DFT results

* ordered SnPtS₃.₅Te₀.₅ (No. 8), applied [001]–[010] shear of +5.4%: r2SCAN lowest zone-centre optic mode frequency (negative when imaginary) 70.82 cm⁻¹
* ordered AlP₀.₅Sb₀.₅ (No. 160), in the Ga₂PSb lattice: MACE-MPA-0+D3(BJ) (machine-learned potential) lowest zone-centre optic mode frequency (negative when imaginary) 48.00 cm⁻¹